Task: estimate the transition-state theory on r2SCAN+rVV10 (no better than guessing on published processes) result for the initial uptake of BCl3 with no inhibitor on bare Si(100), with buckled dimers (p(2×2)) versus amorphous Si2N2O with 1.7 NH2, 3.4 OH and 3.4 NH per nm² (10 Pa precursor partial pressure) (remark: this method missed its lab check on sticking probabilities; first steps on ideal surfaces, not a film's selectivity; one patch of a glass that a learned potential made; the slab has a lower form; this approach missed its lab check on selectivity; uptake on bare Si may be too high).
Answer: common logarithm of the uptake rate on bare Si normalized to that on Si₂N₂O at 400 °C -0.1